Task: estimate the HSE06 hybrid DFT result for Ag$_6$Zn$_3$F$_{14}$ in P3, trigonal.
Answer: calculated minimum direct energy gap 0.79 eV

Task: estimate the HSE06 hybrid DFT result for Hg$_2$Cr$_2$O$_8$·H$_2$O in C2/c, monoclinic.
Answer: calculated minimum direct energy gap 3.50 eV, calculated band gap with SOC 3.41 eV and calculated direct band gap with SOC 3.46 eV